DFT results

Crystal & Symmetry & Case & Method & Remark & Result \\
\hline
EtI adsorbed on α-cristobalite SiO2(101) with 2.4 OSiMe3 and 2.4 OH per nm² & - & 0.61 intact molecules per nm² & RPBE-D3//r²SCAN+rVV10 & not checked against measurements; one of several forms of this termination & adsorption energy (negative if bound) -0.46 eV \\
monoclinic ZrO2 & P21/c & Ge on Zr's site, charge +1, spin 1/2, about C1 symmetry, nucleus: O with 3 Zr at 2.06 to 2.15 Å, 2.62 Å from the atom with the most spin & hybrid DFT (HSE06) & - & l = 1 component of the spin population in the atom's PAW sphere 0.063 electrons \\
amorphous Si3N4 with 4.3 NH2 and 4.3 NH per nm² & - & reaction N-H* + Ru(tmm)(CO)3 → N-Ru(CO)3(tmm·H)* (Ru(tmm)(CO)3 = tricarbonyl(trimethylenemethane)ruthenium) at a full inhibitor layer of butyltrihydroxysilane (bound by Si(nBu)(OH)3 + NH2* → SiC4H11O3* + NH3; 3.4 per nm²), less one molecule per cell,, 1.16 nm² cell & r²SCAN+rVV10 & one patch of a glass that a learned potential made; the reference layer relaxed to a lower form; the slab has a lower form & interatomic distance between the reacting hydrogen and carbon atoms at the transition state 1.33 Å; interatomic distance between the reacting ruthenium and nitrogen atoms at the transition state 2.29 Å; interatomic distance between the reacting nitrogen and hydrogen atoms at the transition state 1.35 Å; interatomic distance between the reacting ruthenium and carbon atoms at the transition state 3.26 Å \\
the reaction MoO2(acac)2* → MoO(acac)2* + O* on Mo(110) precovered with 9.1 H per nm² & - & 1.75 nm² cell, acac: acetylacetonate & rev-vdW-DF2 & this method missed its lab check on clean surfaces' barriers; the barrier may be too high, as the path starts above the reactants' lowest state; only an estimate, as no saddle converged; it binds differently on the clean surface & change in apparent activation energy relative to the clean surface, both measured from the gas phase 0.86 eV \\
gaseous CuH(hfac) & - & name: (hexafluoroacetylacetonato)hydridocopper & binary-encounter-Bethe (BEB) theory on Hartree-Fock orbitals with an ωB97M-V threshold & not checked against measurements; Hartree-Fock's electronic state may differ from DFT's & rate coefficient for ionization by electron impact (Maxwell–Boltzmann distribution, k_BT_e = 2 eV) 1.6e-16 m³/s; rate coefficient for ionization by electron impact (Maxwell–Boltzmann distribution, k_BT_e = 3 eV) 1.4e-15 m³/s; rate coefficient for ionization by electron impact (Maxwell–Boltzmann distribution, k_BT_e = 5 eV) 1.1e-14 m³/s; rate coefficient for ionization by electron impact (Maxwell–Boltzmann distribution, k_BT_e = 10 eV) 7.5e-14 m³/s \\
substitutional Cl at the O site in a-InGaZnO with In:Ga:Zn = 1:2:1 & - & O site, original bond lengths Zn–O 1.99 Å, In–O 2.16 and 2.23 Å, Ga–O 2.18 Å, E$_F$ at the CBM, referenced to ½Cl$_2$ and ½O$_2$ & DFT (r2SCAN) & a learned potential made the glass; not checked against measurements; one site in one model & energy required to form the defect in charge state +1 1.73 eV \\
bare C54-TiSi2(001) & - & reaction Hf(OiPr)4 → C12H27HfO4* + H* (by C-H scission; Hf(OiPr)4 = tetraisopropoxohafnium), 1.57 nm² cell & r²SCAN+rVV10 & the slab has a lower form & net Bader charge of the reacting Ti atom at the TS 1.39 e; net Bader charge of the reacting C atom at the TS -0.34 e; net Bader charge of the reacting H atom at the TS -0.27 e \\
adsorbed SiH$_2$ on clean anatase-TiO$_2$(101) & - & 0.86 intact molecules per nm² & RPBE-D3//r²SCAN+rVV10 & not checked against measurements; the gap nearly closes, so it's sensitive to the cell and method & adsorption energy (negative if bound) -3.56 eV \\
reaction Al(CH3)3* → Al(CH3)2* + CH3* on Al/Ni-terminated NiAl(110) precovered with 3.7 (Cp) per nm² & - & simulation cell of 1.64 nm² in the surface plane & harmonic transition-state theory on optB88-vdW//rev-vdW-DF2 & the same calculation in rev-vdW-DF2 missed its lab check on clean surfaces' barriers; the barrier may be too high, as the path starts above the reactants' lowest state; the saddle has no imaginary mode on a rigid slab; the saddle is mainly another motion than the bond's breaking; may be too fast, as any rise to the separated fragments isn't counted & log10 of the unblocked reaction probability per gas-surface encounter at 300 °C (no blocking by the layer) -10.9 \\
gas-phase reaction SiH2Me2 + NH3 → SiH2Me(NH2) + CH4 & - & - & transition-state theory on PBE0-D3(BJ) & not checked against measurements; the barrier from the reactants' complex may be much higher & log10 of the pseudo-first-order rate constant in s⁻¹ at 100 Pa of co-reactant and 200 °C -18.5; log10 of the pseudo-first-order rate constant in s⁻¹ at 100 Pa of co-reactant and 300 °C -14.7; log10 of the pseudo-first-order rate constant in s⁻¹ at 100 Pa of co-reactant and 400 °C -12.1 \\
low-density amorphous InGaZnO$_4$ (5.24 g/cm³) & - & O atom (bonded to 2 In and 2 Zn at 2.02 to 2.15 Å), defect-free, melt-quenched sample 5 & r²SCAN with semicore states & such values missed their lab check; a learned potential made the glass & ¹⁷O quadrupole coupling constant (C_Q) 1.46 MHz \\
an extra Mo atom in amorphous TiO2 & - & charge +6, mean over cells & DFT (r2SCAN) & a learned potential made the glass & atoms-in-molecules charge of Mo in the pre-migration state 2.83 e; total magnetic moment in the initial state of migration 0 Bohr magnetons; minimum Mo–neighbour separation at the beginning of the migration path 1.71 Å; strain energy of the glass in the initial state of migration 12.71 eV \\
the reaction C2H2* → 2 CH* on Si-terminated MnP-type RhSi(011) (axes b < a < c) & - & - & harmonic transition-state theory on r²SCAN+rVV10//rev-vdW-DF2 & the same calculation in rev-vdW-DF2 missed its lab check on barriers & log10(k$_f$/s⁻¹) at 200 °C -13.8; log10(k$_f$/s⁻¹) at 300 °C -9.1; log10(k$_f$/s⁻¹) at 400 °C -5.7; log₁₀(k_−1/s⁻¹), reverse step, per site with θ = 1 for each reacting adsorbate, T = 300 °C 3.7; log10 of the reactive sticking coefficient at 300 °C -5.9 \\
ion-pair production in the gas phase (e + NiHF → NiF⁺ + H⁻ + e) & - & - & ωB97M-V//ωB97X-D3(BJ) & not checked against measurements & minimum energy thermochemically required for the reaction at 0 K 11.22 eV \\
gas-phase reaction SiH3(OSiH3) → SiH2(OSiH3) + H & - & - & a collision-limit estimate on ωB97M(2)//PBE0-D3(BJ) & not checked against measurements & log10 of an upper bound on the high-pressure rate constant in s⁻¹ at 200 °C -25.7; log10 of an upper bound on the high-pressure rate constant in s⁻¹ at 300 °C -18.2; log10 of an upper bound on the high-pressure rate constant in s⁻¹ at 400 °C -12.9 \\
wurtzite Al0.67Sc0.33N with Zn on 4.17% of the cation sites and O on 4.17% of the anion sites & - & stress-free, one quasi-random Al30Sc16Zn2N46O2 cell, single domain & DFT (r2SCAN) & the same calculation in r2SCAN+rVV10 missed its lab check & d33 26.2 pm/V; d31 -9.0 pm/V; d15 -2.2 pm/V; thin-film piezoelectric coefficient d33,f along c, substrate-clamped 14.26 pm/V \\